half-Heusler TiNiGe (F-43m)
functional: GW (G0W0@PBE)
calculated energy band gap: 0.94 eV

Sb2Se3, sheet
functional: PBE0@PBE
calculated energy band gap: 1.53 eV